Calculated properties

We ran LAK on r²SCAN geometries on an In atom (bonded to 5 O; 2.62 Å from the defect) at an O vacancy holding two H (charge 0; as two H on metals; the missing O was bonded to 2 Ga and 1 Zn; nearest metals Ga at 1.9 Å, Zn at 2.1 Å, Ga at 2.2 Å, In at 3.4 Å and Ga at 3.7 Å) in low-density amorphous InGaZnO₄ (5.24 g/cm³) (remark: such values missed their lab check, which had only other elements; a learned potential made the glass) and found that its quadrupole coupling C_Q of ¹¹⁵In is -201 MHz.